DFT results

reaction IrCp(CO)2* → Ir(CO)2* + (Cp)* on Ir(111) precovered with 5.6 NH per nm², 1.61 nm² cell by optB88-vdW//rev-vdW-DF2 (remark: the same calculation in rev-vdW-DF2 missed its lab check on clean surfaces' barriers; the layer has a lower arrangement that the search missed; the barrier may be too high, as the path starts above the reactants' lowest state; counts from the reactant's rearranged layer; the top may be too high, as its layer is in a higher form than the reactant's; the search may have missed a lower arrangement of the layer; no saddle was found on the path) → energy of the proposed path's top relative to the gas-phase reactant 0.11 eV